DFT results

According to WC, In3GaP4 in P-43m (remark: doubtful: it includes the strain energy of another functional's geometry) has a formation energy referenced to the F-43m phases of InP and GaP of 16.12 meV/atom.